DFT results

When BN (F$\bar{4}$3m) (element: B, hole: half) is calculated with r2SCAN, with half a hole, the B K-edge first inflection point (half core hole) is 194.7 eV, the energy of the first B K-edge XANES peak in the half-core-hole approximation is 197.8 eV, the half-core-hole B K-edge XANES first-peak cross-section is 5.190 Mb and the half-core-hole (HCH) energy of the boron K-edge absorption maximum is 197.8 eV.